Calculated properties

compound	case	functional	remark	result
bare TiN(100)	reaction Ru(tmm)(CO)3 → Ru(tmm)(CO)2* + CO* (Ru(tmm)(CO)3 = tricarbonyl(trimethylenemethane)ruthenium) at a full inhibitor layer of diethyl sulfide (bound by Et2S → C2H5S* + C2H5*; 2.2 per nm²), 1.78 nm² cell	rev-vdW-DF2//r2SCAN+rVV10	not checked against measurements; a higher saddle may lie on the way; an unconfirmed saddle; other bonds change too	transition-state energy (relative to the separated reactants) 1.27 eV; shift of the transition-state energy by the inhibitor (inhibited less uninhibited surface, each at its best site) 1.57 eV
amorphous HfO2 with 6.7 OH per 100 Å² of surface	tetrakis(dimethylamido)hafnium adsorbed on a full inhibitor layer of 1-hexyne (bound by BuCCH + OH* → C6H9* + H2O; 5.0 per nm²), 1.19 nm² cell, gas at 10 Pa	transition-state theory on rev-vdW-DF2//r2SCAN+rVV10	not checked against measurements; one patch of a glass that a learned potential made; with estimated vibrations	log10 of the equilibrium fractional coverage by the intact molecule, ignoring reactions (250 °C) -9.5